Calculated properties

Fe3Pt2PdNi6 in No. 25 was studied in EAM (force field), where its V/N equals 11.8 A^3/atom.